First-principles data

Formula; Symmetry; Functional; Result
tetragonal F₈Li₂VYb; I4̄; r2SCAN+U; "main component V_zz of the EFG tensor at V 0.37 ×10²¹ V/m²; asymmetry parameter of the electric field gradient at V 0.00; V NQCC (absolute value) 0.469 MHz; highest NQR transition frequency for V 0.100 MHz"
Ba4LaNb3O12; Fmm2; r2SCAN; "main component V_zz of the EFG tensor at La 1.57 ×10²¹ V/m²; asymmetry parameter of the electric field gradient at La 0.51; La NQCC (absolute value) 7.83 MHz; highest NQR transition frequency for La 1.63 MHz"